| formula | symmetry | case | method | remark | ω_max(Γ) [cm⁻¹] |
|---|---|---|---|---|---|
| Mo5Ru2Nb | I4/mmm, #139 | - | DFT (PBEsol) | without LO-TO splitting | 276 |
| SnCd4Se2Te3 | Cm | on the lattice of SnGe4Se2Te3 | DFT (r2SCAN) | doubtful: the cells may differ in a second way, such as a distortion that only some of them made, so their differences needn't come from the stated change; without LO-TO splitting | 186 |
| CoMnLa2Si6 | Amm2, #38 | (001) biaxial strain, ε_∥ = -2.25%, ε_⊥ = 0 | DFT (PBEsol) | without LO-TO splitting | 422 |
| Cd2RuHf3 | P4/mmm, #123 | - | DFT (PBEsol) | without LO-TO splitting | 167 |
| Ga2Sc2Y3N7 | I4/mmm, #139 | - | DFT (PBEsol) | without LO-TO splitting | 731 |
| Al2Ru3W | P4/mmm, #123 | (100) biaxial strain, ε = -2% | DFT (PBEsol) | without LO-TO splitting | 380 |
| ScYF6 | Fm-3m, #225 | - | SevenNet-0 (machine-learned potential) | without LO-TO splitting | 609 |
| ScRhPdCd | F-43m | on the lattice of ScRhNiCd | PET-OMat-S (machine-learned potential) | without LO-TO splitting | 228 |
| PtV2S2Se4 | P3m1, #156 | - | rVV10 | without LO-TO splitting | 312 |
| ordered PbSnS0.5Se1.5 | Pmm2, #25 | - | PET-OMat-S (machine-learned potential) | without LO-TO splitting | 182 |
| AuLaMgGe2 | I-4m2, #119 | - | DFT (PBEsol) | without LO-TO splitting | 275 |
| ordered Cd0.6Hg0.4S0.8Te0.2 | Imm2, #44 | at p = 1 GPa | PET-MAD-S 1.6 (machine-learned potential) | without LO-TO splitting | 273 |
| RbBrF2 | P6_3/mmc, #194 | (0001) biaxial strain, ε = -1% | DFT (PBEsol) | without LO-TO splitting | 508 |
| ordered Cd0.5Hg0.25Mg0.25Te | Pmm2, #25 | - | MACE-MPA-0 (machine-learned potential) | without LO-TO splitting | 225 |
| K2Te5 | C2/m, #12 | - | PET-OMAD-S (machine-learned potential) | without LO-TO splitting | 134 |
| tungsten difluoride dioxide (WO2F2) | Cmcm, #63 | - | DFT (LDA) | without LO-TO splitting | 789 |
| RhLa2CaBa | P4/mmm, #123 | - | DFT (PBEsol) | without LO-TO splitting | 185 |
| Zn2HgCdMg2Te6 | P2, #3 | (001) biaxial strain, ε_∥ = +2.4%, ε_⊥ = 0 | DFT (r2SCAN) | without LO-TO splitting | 246 |
| AlZnCuIr | I-4m2, #119 | - | DFT (r2SCAN) | without LO-TO splitting | 304 |
| Ga2In4Sb5As | P3m1, #156 | - | PET-OMat-S (machine-learned potential) | without LO-TO splitting | 226 |
| tin monoselenide (SnSe) | P6_3mc, #186 | - | DFT (LDA) | without LO-TO splitting | 209 |
| CrPb2O4 | I4/mmm, #139 | using the Ba2CrO4 cell parameters | DFT (PBEsol) | without LO-TO splitting | 439 |
| Zn6CdTe7 | R3m, #160 | - | DFT (r2SCAN) | without LO-TO splitting | 199 |
| HgLaAsO | P4/nmm, #129 | - | DFT (r2SCAN) | without LO-TO splitting | 382 |
| Sn2HfS6 | P-3m1, #164 | - | rev-vdW-DF2 | without LO-TO splitting | 345 |
| AlTaSeCl4 | C2, #5 | - | DFT (PBEsol) | without LO-TO splitting | 346 |
| CsClF | I4/mmm | - | DFT (r2SCAN) | without LO-TO splitting | 411 |
| Al4PdNiRu4 | Amm2, #38 | [001] axis strained by -1.5%, remaining dimensions unchanged | MACE-MPA-0 (machine-learned potential) | without LO-TO splitting | 319 |
| IrZrP | F-43m, #216 | - | DFT (LDA) | without LO-TO splitting | 260 |
| ZnAsI | Cmcm, #63 | - | rVV10 | without LO-TO splitting | 253 |
| barium hexafluorozirconate (BaZrF6) | Cmme, #67 | (001) biaxial strain, ε = +3% | DFT (PBEsol) | without LO-TO splitting | 544 |
| lanthanum yttrium oxide (LaYO3) | P-3m1, #164 | +2% uniaxial strain parallel to [0001] | DFT (r2SCAN) | without LO-TO splitting | 538 |